rock salt ScS (Fm-3m, cubic), Se_S center, 12.5% Se by optB88-vdW → mean density of states in a window of roughly ±0.4 eV centred on EF 0.520 states/eV per atom